First-principles data

r2SCAN+rVV10 predicts that triclinic C₁₂H₉Cl₃N₂Sn [P-1] has an electron effective mass of 13.00 m0.
r2SCAN gives orthorhombic KZnRhF₆ [Imma] an electron effective mass of 3.00 m0.
r2SCAN predicts that triclinic Na₂Mg(SeO₄)₂·2H₂O [P-1] has an electron effective mass of 0.56 m0.
r2SCAN+rVV10 predicts that triclinic YVSeS₃ [P-1] has an electron effective mass of 2.40 m0.
r2SCAN predicts that orthorhombic SrNbH₅ [Pnnm] has an electron effective mass of 0.27 m0.
r2SCAN+rVV10 predicts that monoclinic CsHgAsS₃ [P2₁/c] has an electron effective mass of 0.48 m0.
r2SCAN+rVV10 gives NaAuPaTe3 [P21/m] an electron effective mass of 1.00 m0.
r2SCAN+rVV10 predicts that monoclinic C₁₄H₁₅N₅O₆ [Pc] has an electron effective mass of 4.00 m0.
r2SCAN+rVV10 gives tetragonal Tl₂AgScCl₆ [I4/m] an electron effective mass of 2.70 m0.
r2SCAN+U predicts that tetragonal Sr₂InMoO₆ [I4/mmm] has an electron effective mass of 2.50 m0.
r2SCAN predicts that Ag2SiAs2 [I-42d] has an electron effective mass of 0.23 m0.
r2SCAN+rVV10 predicts that monoclinic CaC₂O₄N₄H₆ [P2₁/c] has an electron effective mass of 1.20 m0.
r2SCAN+U+rVV10 predicts that monoclinic KTlFe₂Cl₈ [C2/m] has an electron effective mass of 47.00 m0.
r2SCAN gives tetragonal MgB₂O(OH)₆ [P4₂/n] an electron effective mass of 0.55 m0.
r2SCAN gives monoclinic BiGaAl₂O₆ [C2/c] an electron effective mass of 1.50 m0.
r2SCAN+rVV10 predicts that Ba3InSb3 [Cmce] has an electron effective mass of 0.50 m0.